| compound | space group | functional | result |
|---|---|---|---|
| tetragonal ThSiSe | I4/mmm, no. 139 | DFT-r2SCAN | ε2 at 3 eV excluding the intraband (Drude) term 15; ε2 at 5 eV excluding the intraband (Drude) term 11 |
| tetragonal Ba₄Bi₂N | I4/mmm, no. 139 | r2SCAN+rVV10 | Ba-5d N(EF) per eV per Ba atom 0.12; Bi-6s N(EF) per eV per Bi atom 0.003; Bi-6p N(EF) per eV per Bi atom 0.96; N-2p N(EF) per eV per N atom 0.52 |
| rhombohedral Au₄Ga₂Sn | R3̄m, no. 166 | DFT-r2SCAN | mean atoms-in-molecules (AIM) charge on Au -0.57 e; mean atoms-in-molecules (AIM) charge on Ga 0.73 e; mean atoms-in-molecules (AIM) charge on Sn 0.82 e |
| Cu2InGe | P21/m | DFT-r2SCAN | magnitude of e²qQ/h at the In site 84.7 MHz; highest ν_NQR(In) 13.9 MHz; electric field gradient Vzz at Ge -8.92 ×10²¹ V/m²; ηQ(Ge) 0.37; magnitude of e²qQ/h at the Ge site 42.3 MHz; highest ν_NQR(Ge) 6.97 MHz |